DFT results

Neutral Cu$_\text{Ge}$ in CuAlGe (F$\bar{4}$3m, #216) (24 atoms per supercell) was studied in HSE12s, where its N(E) within ~0.4 eV of E$_{F}$ equals 0.238 states/eV per atom.
A neutral Co vacancy in YCo2P2 (P-3m1) (30-atom cell) was studied in LDA, where its N(E) within ~0.4 eV of E$_{F}$ equals 0.688 states/eV per atom.
The (11$\bar{2}$0) face of CoAs$_{2}$O$_{6}$ (P$\bar{3}$1m, #162) (7.2 Å slab) was studied in HISS (remark: not the ground state), where its VBM depth below vacuum equals 9.3 eV.
Neutral La$_\text{i}$ in BaLaTe$_{2}$ (P6$_{3}$/mmc, #194) (32 atoms per supercell) was studied in r2SCAN-L, where its N(E) within ~0.4 eV of E$_{F}$ equals 0.626 states/eV per atom.
Within mBEEF, the (101) face of Ru$_{2}$IrSi$_{3}$ (P4/mmm, #123) (11.2 Å slab) is found to have a N(E) within ~0.2 eV of E$_{F}$ of 0.257 states/eV per atom.
The (110) face of Au$_{3}$Ag$_{2}$In$_{2}$ (C2/m, #12) (7.6 Å slab) was studied in LDA (remark: doubtful: it includes the strain energy of another functional's geometry), where its surface energy per unit area equals 1.4 J/m2.
The (0001) face of Co$_{2}$Ni$_{3}$Cu (P$\bar{3}$m1, #164) (18.2 Å slab) was studied in r2SCAN, where its N(E) within ~0.2 eV of E$_{F}$ equals 0.886 states/eV per atom, its electron spin polarization in an energy window around E$_{F}$ equals -71.93 % and its maximum local spin moment equals 2.008 μB.
Neutral Mg$_\text{Pd}$ (site 3 of 4) in Ca$_{3}$MgPd$_{8}$ (Cm, #8) (36 atoms per supercell) was studied in PBEsol, where its N(E) within ~0.4 eV of E$_{F}$ equals 0.502 states/eV per atom.